Simulation summary

| crystal | system | functional | remark | E_sol vs. bulk Ag [eV] |
|---|---|---|---|---|
| an extra Ag atom in amorphous Ta2N | relaxed from the largest voids, mean over sites | r²SCAN | not checked against measurements; a learned potential made the glass; an estimate, as the glass settled further at some sites | 1.43 |